crystal	case	functional	remark	result
SiO2 on a Si(110) substrate	Si dangling bond (backed by three Si, a centre of the Pb family) near the interface, 0.7 Å into the Si from interface 2, total charge 0, reaction: Si• + H2O → Si-OH + H	r²SCAN	one path at one site in one model; the bonds that change differ from those named; the released atom ends up bonded, not free; the products have a lower arrangement; not checked against measurements	reverse energy barrier 0.59 eV
α-cristobalite SiO2(101) with 4.9 single silanols per nm²	etch step (*O)2SnF2 + HF(g) + H2O(g) → (*O)SnF3···*OH + H2O(g) (HF adding across the Sn-O back bond, with H2O as the proton's relay; once the site has reacted with 1 HF; Sn in place of the reacting Si atom; the site also has a dative bond to *OH), 1.63 nm² cell	RPBE//r²SCAN+rVV10	r2SCAN+rVV10 missed its lab check on barriers; a barrierless path may exist; a higher saddle may lie on the way; the product is barely a minimum; the saddle covers only a later part of the step; the saddle covers only part of the step	reverse barrier height measured from the adsorbed product state 0.05 eV
Si0.5Ge0.5(100) (2×1) reconstruction with one F on each atom of the dimers	etch step F(g) → F (on its neighbour Ge), with none of the surface's bonds parted (the first reaction of F• near the Ge-Ge back bond of (*Ge)GeF3; once the site has reacted with 2 F2), 1.22 nm² cell	HSE06-D3(BJ)//r²SCAN+rVV10	this method missed its lab check on barriers; a barrierless path may exist; a lower path may exist; another bond may react more easily; its electronic state is in doubt; one random arrangement of the alloy; semilocal DFT tends to lower or remove radicals' barriers; the etchant has already bound at the start; the product is barely a minimum; the saddle covers only part of the step; the saddle may be that of another motion	reverse activation barrier, E_a,rev 0.03 eV
near-interface oxygen vacancy in a-HfO2/a-InGaZnO4	2.4 Å into the amorphous InGaZnO4 from interface 1, total charge +1, reaction: H in the O vacancy → the vacancy + H on a nearby anion	HISS	one path at one site in one model; the products have a lower arrangement; not checked against measurements	reverse energy barrier 0.58 eV; energy of reaction (final minus initial state) 0.89 eV
β-phase Si3N4(0001) with surface group densities of 6.0 nm⁻² (NH2) and 6.0 nm⁻² (NH)	reaction N-SiCl3* + N2H4 → N-SiCl2(NHNH2)* + HCl (co-reactant's ligand exchange; following N-H* + SiCl4 → N-SiCl3* + HCl; the grafted Si is bonded to one NH of the surface), 1.50 nm² cell	ωB97M-V//r²SCAN+rVV10	r2SCAN+rVV10 missed its lab check on barriers; other bonds change too	activation energy of the reverse reaction starting from the adsorbed products 0.89 eV; overall activation energy, largest rise from any state to a later one, with desorption included 1.07 eV
twofold-coordinated N with a dangling bond (bonded to two Si) near the Si3N4/Si(001) interface	4.4 Å into the amorphous Si3N4 from interface 1, total charge 0, reaction: N• + H2 → N-H + H	r²SCAN	one path at one site in one model; the products have a lower arrangement; not checked against measurements	reverse energy barrier 0.40 eV
a Si dangling bond (backed by two C and one N) near the interface of nitrided SiO2 on 4H-SiC(11-20)	0.6 Å into the 4H-SiC from interface 1, total charge 0, reaction: Si-H + HF → Si-F + H2	r²SCAN+rVV10	one path at one site in one model; the products have a lower arrangement; not checked against measurements	reverse energy barrier 1.82 eV; energy of reaction (final minus initial state) -0.62 eV
an In dangling bond (backed by two As and one O) near the interface of HfO2 on In-terminated InAs(001)	0.3 Å into the InAs from interface 1, the upper cation-terminated (001) face of InAs against HfO2, total charge +1, reaction: In-H + H on an anion → bare In + H2	HISS	one path at one site in one model; the atom ends bonded to another, not bare; an end point may not be fully relaxed; not checked against measurements	reverse energy barrier 0.19 eV; energy of reaction (final minus initial state) 0.76 eV
fluorinated monoclinic ZrO2(-111), with 18.0 F per nm²	etch step *ZrF4 + HF(g) → *ZrF4-F + H (on 1 O) (HF splitting its H-F bond), at a site with one Zr that starts bonded to O at 1.97, O at 1.99, O at 2.24, F at 2.02, F at 2.07, F at 2.16 and F at 2.36 Å, 1.33 nm² cell	RPBE//r²SCAN+rVV10	not checked against measurements; the product is barely a minimum; the surface is metastable, as it has a lower form	reverse activation barrier -0.01 eV
O vacancy near the interface of HfO2 on SiO2 on Si(001)	1.1 Å into the amorphous HfO2 from interface 2, the first interface of SiO2 with HfO2, total charge 0, reaction: the O vacancy + H2 → 2 H on its cations	HSE	one path at one site in one model; the H2 is bound to the site; a doubtful saddle; no saddle lies above both ends; not checked against measurements	reverse energy barrier 2.48 eV
Ge-centred dangling bond with Si₂Ge back-bonds near the SiO2/Si0.75Ge0.25(001) interface with Si0.75Ge0.25 at its own relaxed lattice constant	1.4 Å into the Si0.75Ge0.25 from interface 1, total charge 0, reaction: Ge• + H2 → Ge-H + H	HSE	one path at one site in one model; the released atom ends up bonded, not free; an end point may not be fully relaxed; this method missed its lab check	reverse energy barrier 0.91 eV
clean germanium (100) surface with buckled Ge-Ge dimers and p(2×2) periodicity	etch step (*Ge)2(*GeCl)GeCl → (*Ge)2GeCl2 + *Ge (Cl moving from its neighbour; once the site has reacted with 1 Cl2), 1.28 nm² cell	HSE06-D3(BJ)//r²SCAN+rVV10	r2SCAN+rVV10 missed its lab check on barriers; other bonds change too; the product isn't quite the equation's	reverse activation barrier, E_a,rev 1.19 eV